Calculated properties

| crystal | space group | system | theory | remark | result |
|---|---|---|---|---|---|
| TaPd2 | Immm | Bi substituting for Ta, 1 in 9 | r²SCAN+SOC | - | electronic DOS in a window of about ±0.4 eV centered on the Fermi energy 0.579 states/eV per atom |
| Nb5Se4 | I4/m | - | r2SCAN | - | electronic DOS in a window of about ±0.4 eV centered on the Fermi energy 0.521 states/eV per atom |
| IST | P-3m1 | - | HISS | - | electronic DOS in a window of about ±0.4 eV centered on the Fermi energy 0.257 states/eV per atom |
| Lu5Si3O | Fmmm | - | r²SCAN+D4 | - | electronic DOS in a window of about ±0.4 eV centered on the Fermi energy 0.560 states/eV per atom |
| VLiO2 | I41/amd | neutral Li(i) defect, cell size N_atoms = 32 | HSE06 | doubtful: the run may have ended in a false, metastable or unconverged electronic or spin state | electronic DOS in a window of about ±0.4 eV centered on the Fermi energy 0.058 states/eV per atom; total spin magnetic moment of the cell 0.000 Bohr magnetons; max. atomic spin moment ms 1.679 Bohr magnetons |
| Cu2RhFe | I-4m2 | - | r2SCAN | - | electronic DOS in a window of about ±0.4 eV centered on the Fermi energy 0.491 states/eV per atom; spin polarization near EF -36.69 %; max. atomic spin moment ms 3.301 Bohr magnetons |
| BiAuOS | Cmme | - | v2-sregTM | - | electronic DOS in a window of about ±0.4 eV centered on the Fermi energy 0.051 states/eV per atom |
| Bi2IrMg6 | P31m | - | r2SCAN | - | electronic DOS in a window of about ±0.4 eV centered on the Fermi energy 0.359 states/eV per atom |
| delafossite CoPdO2 | R-3m | Mn(Co) defect, 1-in-7 replacement | OFR2 | - | electronic DOS in a window of about ±0.4 eV centered on the Fermi energy 0.361 states/eV per atom; spin polarization near EF -11.50 %; total spin magnetic moment of the cell 2.505 Bohr magnetons; max. atomic spin moment ms 2.646 Bohr magnetons |
| CaAs | P-62m | - | PBEsol | - | electronic DOS in a window of about ±0.4 eV centered on the Fermi energy 0.143 states/eV per atom |
| AlAu14Mg | P4/mmm | - | rMS-RPBEl | - | electronic DOS in a window of about ±0.4 eV centered on the Fermi energy 0.320 states/eV per atom |
| PdPt5Ge2Si | Cm | - | optB86b-vdW | - | electronic DOS in a window of about ±0.4 eV centered on the Fermi energy 0.222 states/eV per atom |
| NiPd2Sc3 | P4/mmm | Au(Pd) defect, 1-in-8 replacement | HSE06 | - | electronic DOS in a window of about ±0.4 eV centered on the Fermi energy 0.518 states/eV per atom |
| Cu10MgSr | Pmmm | neutral Cu(i) defect, cell size N_atoms = 24 | r²SCAN+SOC | - | electronic DOS in a window of about ±0.4 eV centered on the Fermi energy 0.324 states/eV per atom |
| Zr4AlC3 | P63/mmc | - | LDA | - | electronic DOS in a window of about ±0.4 eV centered on the Fermi energy 0.271 states/eV per atom |
| InWTi2 | P4/mmm | neutral V(Ti) defect, cell size N_atoms = 32 | r2SCAN | - | electronic DOS in a window of about ±0.4 eV centered on the Fermi energy 0.653 states/eV per atom |